{"formula": "CuPtO2", "sg": "Pmmm", "xc": "r²SCAN+U", "shear modulus [GPa]": 29, "Young's modulus [GPa]": 82}
{"formula": "CsRbInSb2", "sg": "Pnma", "xc": "r²SCAN+rVV10", "bulk modulus [GPa]": 16}